Computed values

We ran PET-OMat-S (machine-learned potential) on hexagonal Hf3Nb2Ga3 (space group P63/mcm) and found that its formation enthalpy is -0.4 eV/atom.
We ran DFT-PBE on monoclinic FeNiBP (space group Pm) (remark: doubtful: it includes the strain energy of another functional's geometry) and found that its formation enthalpy is -0.1 eV/atom.
When rhombohedral In7P2As5 (space group R3m) is calculated with PET-OMAD-S (machine-learned potential), the formation enthalpy is -0.2 eV/atom.
We ran PBE+U on orthorhombic CrI2O7 (space group Cmcm) and found that its formation enthalpy is -1.1 eV/atom.
We ran DFT (LDA) on rhombohedral PbHgSTe (space group R3m) and found that its formation enthalpy is -0.2 eV/atom.
When TaNbSe5 (space group Pmm2) is calculated with DFT-PBEsol, the formation enthalpy is -0.4 eV/atom.
We ran DFT-r2SCAN on hexagonal BaSi2 (space group P6/mmm) and found that its formation enthalpy is -0.4 eV/atom. When BaSi2 (Pnma) is measured, the formation enthalpy is -36.6 kcal/mol (298 K).
When WMoO6 (space group Imma) is calculated with DFT-PBE (remark: doubtful: it includes the strain energy of another functional's geometry), the formation enthalpy is -2.0 eV/atom.
When tetragonal ordered Cs0.5Rb0.5PbI3 (space group P4/mmm) is calculated with DFT-r2SCAN (remark: doubtful: it includes the strain energy of another functional's geometry), the formation enthalpy is -1.3 eV/atom.
When monoclinic W3ReS2Se6 (space group Pm) is calculated with PET-OMat-S (machine-learned potential) (remark: doubtful: it includes the strain energy of another functional's geometry), the formation enthalpy is -0.5 eV/atom.
When rhombohedral Ag2TaSbO6 (space group R-3) is calculated with DFT-PBE, the formation enthalpy is -1.5 eV/atom.
We ran DFT-PBE on orthorhombic Ca3P4 (space group Fdd2) and found that its formation enthalpy is -1.0 eV/atom.
When orthorhombic SnBr2 (space group Pnma) is calculated with rev-vdW-DF2, the formation enthalpy is -1.0 eV/atom. Experiment gives SnBr2 (Pnma) a formation enthalpy of -265.8 kJ/mol (298 K).
When tetragonal Ba2TiNbO6 (space group P4/mmm) is calculated with DFT (LDA) (remark: doubtful: it includes the strain energy of another functional's geometry), the formation enthalpy is -3.5 eV/atom.
When orthorhombic ordered KTa0.5Nb0.5S3 (space group Pmm2) is calculated with DFT-PBEsol (remark: doubtful: it includes the strain energy of another functional's geometry), the formation enthalpy is -1.0 eV/atom.
When rhombohedral TiNbCo3Al3 (space group R-3m) is calculated with MACE-MPA-0 (machine-learned potential), the formation enthalpy is -0.2 eV/atom.